{"compound": "(101)-oriented alpha-cristobalite SiO₂ with 4.9 Q3 Si-OH surface sites per nm²", "system": "band of the Si-O stretch of OH bonded to Hf and Si (one mode per cell) at the reacting site before the step O-HfCl3* + glycol → O-HfCl2(OCH2CH2OH)* + HCl (earlier: HfCl4 binds at O-H and loses Cl as HCl), computational cell 1.6 nm² in area", "method": "r²SCAN+rVV10", "mean length of the stretching bonds [Å]": 1.675, "Cartesian force constant between the bond's two atoms (along the bond) [eV/Å²]": 18.7}